According to LDA, GaAlPAs in Cm has an average volume per atom of 21.3 Å³/atom.